InAl2N3 in Cmc21, -2% biaxial strain in the (001) plane by GLLB-SC → theoretical minimum direct energy gap 3.971 eV
TaNbN2 in Pmm2 by MACE-MPA-0 (machine-learned potential) (remark: without LO-TO splitting) → highest optical phonon frequency at Γ 582 cm^-1
In2AlN2As in Pm, +1.6% biaxial strain in the (010) plane by rVV10 → near-Fermi-level density of states (DOS, window half-width ≈ 0.4 eV) 0.161 states/eV per atom
Ba2LaNbO6 in Pmm2 by HSE06@PBE → theoretical energy band gap 4.39 eV